Computed values

crystal & space group & functional & remark & formation enthalpy [eV atom⁻¹] \\
\hline
Ni5Al3 & No. 229 & MACE-MPA-0 (machine-learned potential) & - & -0.53 \\
HfNi3Zn4 & I4/mmm & HSE06 & - & -0.03 \\
CaScCu2Pb2 & P-3m1 & r2SCAN+rVV10 & - & -0.39 \\
Au2GeSe3 & No. 44 & r2SCAN & - & -0.04 \\
Zn6Se5O & Pm & AM05 & - & -0.66 \\
AgAuCuPSe4 & No. 82 & MACE-MPA-0 (machine-learned potential) & - & -0.08 \\
W3NbGeSi7 & No. 99 & r2SCAN & - & -0.30 \\
BaScCuSe3 & Cmcm & PBEsol & - & -1.53 \\
Ge5C & No. 44 & SevenNet-l3i5 (machine-learned potential) & doubtful: it relaxed to a cell whose proportions differ from the given one's by over 8% & 0.31 \\
K2NaRhI4Br2 & C2/m & PBEsol & - & -1.16 \\
ordered HgS0.4Se0.4Te0.2 & No. 119 & r2SCAN & - & -0.22 \\
SrAgIBr5 & P1 & PET-OMAD-S (machine-learned potential) & - & -0.96 \\